The (100) surface of ZnVO3 (Pnma) (5.1 Å film) was studied in DFT (PBEsol), where its WF equals 4.23 eV.
A thin film exposing the (001) face of Ti2Rh3 (thickness of about 8 Å, with substitution of the outermost Rh by Ni) was studied in DFT (PBEsol), where its mean nearest-neighbour distance equals 2.534 angstrom, its thickness between the outermost atoms equals 5.545 angstrom and its dNN between a substituted site and the rest of the film equals 2.488 angstrom.
Rb on the Ba site in Ba4Zn4N (I4/mmm, no. 139) (1 out of 16) was studied in r2SCAN meta-GGA, where its unit cell dimension a equals 7.940 angstrom, its cell parameter along the c axis equals 8.692 angstrom, its mean nearest-neighbor distance dNN of the dopant site equals 3.122 angstrom and its volumetric strain based on volume per atom equals 0.791 %.
CdZn3Se2Te2 (P3m1, no. 156) was studied in r2SCANh, where its calculated width of the largest electronic gap close to EF equals 0.947 eV and its calculated HOMO-LUMO gap equals 0.947 eV.
Within r2SCAN meta-GGA, Ag substituting for Ir in TiFe2Ir (F-43m) (1 in 8) (remark: doubtful) is found to have a ΔE_sub of 2.52 eV.
MnFeSi(10-10) surface (P-62m, no. 189) (film thickness 21.8 Å) was studied in HSEsol, where its calculated bandgap energy equals 0.00 eV.
Within DFT (PBEsol), TiWNiCu (P4mm, no. 99) is found to have a single-crystal elastic constant C44 of 121.5 GPa, a maximum local spin moment of 0.000 μ_B and a Hill-averaged Poisson ratio of 0.331.
A substitutional Pd impurity in alpha-titanium (P63/mmc, no. 194) (1 out of 36) was studied in r2SCAN meta-GGA, where its electronic density of states near the Fermi level (within about 0.4 eV) equals 1.159 states/eV per atom.
Ca2AgIn8 (P4/mmm, no. 123) was studied in rev-vdW-DF2, where its electronic density of states near the Fermi level (within about 0.4 eV) equals 0.444 states/eV per atom.
Within r2SCAN meta-GGA, gamma-Ge3N4 (Fd-3m) is found to have a bulk modulus B0 of 249 GPa. Experimentally, Ge3N4 (Fd-3m) has a bulk modulus of 296 GPa (γ).
Within MACE-MPA-0 (machine-learned potential), Au3Ag7 (C2/m, no. 12) is found to have a Hill-averaged shear modulus GH of 27.07 GPa, an aggregate Young's modulus Y (VRH) of 74.09 GPa, a Hill-averaged Poisson ratio of 0.368, a longitudinal sound speed in the polycrystalline material of 3.230 km/s, a vt (polycrystal) of 1.475 km/s and a θD from the mean sound velocity of 189.0 K.
Within HSE06 hybrid DFT, LaY2Ni4Zn2(010) surface (C2/m, no. 12) (film thickness 8.2 Å) is found to have an electronic density of states near the Fermi level (within about 0.2 eV) of 0.614 states/eV per atom.